r2SCAN gives Zn6HfO8 (space group Fm-3m) a hole mass (harmonic mean over directions) of 0.870 m_e.
PBEsol predicts that ScIn$_4$N$_5$ (space group I-4m2) (remark: doubtful: the gap is so narrow that the bands may be inverted) has a hole mass (harmonic mean over directions) of 0.550 m_e.
PBEsol+D3(BJ) predicts that Mg$_2$ZnSTe$_2$ (space group Imm2) has a hole mass (harmonic mean over directions) of 0.373 m_e.
WC gives Li$_2$GaAlO$_4$ (space group I-4) (remark: doubtful) a hole mass (harmonic mean over directions) of 3.140 m_e.
rVV10 gives Bi$_2$OSe$_2$ (space group C2/m) a hole mass (harmonic mean over directions) of 1.373 m_e, a shear modulus (Hill average) of 11.65 GPa, a Young's modulus (Hill average) of 30.78 GPa and a Poisson's ratio (Hill average) of 0.322.
PBEsol gives BeAl$_2$Te$_4$ (space group I-4) a hole mass (harmonic mean over directions) of 0.298 m_e, a shear modulus (Hill average) of 24.29 GPa, a Young's modulus (Hill average) of 60.16 GPa, an elastic constant C11 of 60.32 GPa, an elastic constant C12 of 30.36 GPa and an elastic constant C13 of 26.37 GPa.
HSE06 gives YNaSTe (space group Cmmm) a hole mass (harmonic mean over directions) of 0.328 m_e.
r2SCAN gives KF3 (space group R-3m) (remark: doubtful) a hole mass (harmonic mean over directions) of 5.530 m_e.
PBEsol predicts that MgCd$_2$WN$_4$ (space group I-42m) (remark: doubtful: two programs disagree under PBEsol) has a hole mass (harmonic mean over directions) of 2.699 m_e.
r2SCAN predicts that HgAsOSe (space group C2) (remark: doubtful: it relaxed to a cell whose proportions differ from the given one's by over 8%) has a hole mass (harmonic mean over directions) of 1.267 m_e.
r2SCAN predicts that Na$_2$CdSnSe$_3$S (space group P1) has a hole mass (harmonic mean over directions) of 0.619 m_e, a highest zone-centre vibration of the computed cell of 334.0 cm⁻¹ and an energy of mixing from Na2CdSnS4 and Na2CdSnSe4 in the I-4 structure of 0.851 meV/atom.
vdW-DF-C09 predicts that Ba$_2$MgS$_3$ (space group P-3m1) has a hole mass (harmonic mean over directions) of 0.488 m_e.
r2SCAN-L predicts that CsNaMgO$_2$ (space group C2/c) (remark: doubtful) has a hole mass (harmonic mean over directions) of 3.612 m_e.
r2SCAN+D3(BJ) gives SrGeAs$_2$O$_8$ (space group C2/m) a hole mass (harmonic mean over directions) of 2.020 m_e.
LDA gives MgZn$_3$Se$_4$ (space group P-43m) a hole mass (harmonic mean over directions) of 0.268 m_e, a shear modulus (Hill average) of 25.45 GPa, a Young's modulus (Hill average) of 67.58 GPa, an elastic constant C11 of 86.47 GPa and an elastic constant C12 of 54.88 GPa.
r2SCAN predicts that Ba$_2$SrAs$_2$O$_8$ (space group R-3m) has a hole mass (harmonic mean over directions) of 2.692 m_e.
mBJ gives Zn$_2$GeSiN$_4$ (space group I-4) (remark: doubtful) a hole mass (harmonic mean over directions) of 1.520 m_e.
r2SCAN predicts that PbCd2S3 (space group Imm2) (remark: doubtful) has a hole mass (harmonic mean over directions) of 1.262 m_e.
PBEsol+D4 predicts that RbNaTeI$_6$ (space group P312) (remark: doubtful) has a hole mass (harmonic mean over directions) of 3.342 m_e.
SCAN+rVV10 predicts that CaCdO$_2$ (space group P3$_1$21) has a hole mass (harmonic mean over directions) of 3.355 m_e.
r2SCAN gives Pb3Ge2SeTe4 (space group R3m) a hole mass (harmonic mean over directions) of 0.080 m_e.
PBEsol gives Cd$_3$HgZn$_2$Te$_6$ (space group P3m1) a hole mass (harmonic mean over directions) of 0.112 m_e, a shear modulus (Hill average) of 16.20 GPa, a Young's modulus (Hill average) of 43.23 GPa, an elastic constant C11 of 65.20 GPa and an elastic constant C12 of 34.05 GPa.
r2SCAN+rVV10 gives Hf3Sn2S5Se5 (space group P3m1) a hole mass (harmonic mean over directions) of 0.288 m_e.
r2SCAN predicts that KLi6AsO6 (space group R-3m) has a hole mass (harmonic mean over directions) of 1.722 m_e.
PBEsol predicts that SrCaSc$_4$O$_8$ (space group F-43m) has a hole mass (harmonic mean over directions) of 1.540 m_e, a shear modulus (Hill average) of 44.50 GPa, a Young's modulus (Hill average) of 120.7 GPa, a highest zone-centre vibration of the computed cell of 635.6 cm⁻¹, an energy of mixing from CaSc2O4 and SrSc2O4 in the Fd-3m structure of 3.217 meV/atom and a Poisson's ratio (Hill average) of 0.356.
r2SCAN+D3(BJ)-ATM predicts that In$_4$SiGe$_3$O$_{14}$ (space group R-3m) (remark: doubtful) has a hole mass (harmonic mean over directions) of 4.642 m_e.
N12 predicts that InGaV$_2$O$_8$ (space group C2/m) has a hole mass (harmonic mean over directions) of 2.085 m_e and an energy of mixing from InVO4 and GaVO4 in the Cmcm structure of -0.246 meV/atom.
r2SCAN predicts that KRb2Sc3Te6 (space group Cm) (remark: doubtful) has a hole mass (harmonic mean over directions) of 0.364 m_e.
HSE06+D3(BJ) predicts that Ga2TeS4 (space group C2/m) has a hole mass (harmonic mean over directions) of 0.567 m_e, a shear modulus (Hill average) of 19.05 GPa, a Young's modulus (Hill average) of 46.08 GPa, a highest zone-centre vibration of the computed cell of 419.6 cm⁻¹ and a Poisson's ratio (Hill average) of 0.209.
LDA predicts that MnZn$_3$Se$_4$ (space group P-43m) has a hole mass (harmonic mean over directions) of 0.712 m_e and a largest spin moment on one atom of 3.856 μB.
r2SCAN+D3(BJ)-ATM predicts that LaYIn$_2$O$_6$ (space group Pmn2$_1$) has a hole mass (harmonic mean over directions) of 1.111 m_e.
PBEsol predicts that Ba2SrIn4O9 (space group R32) (remark: doubtful) has a hole mass (harmonic mean over directions) of 1.838 m_e.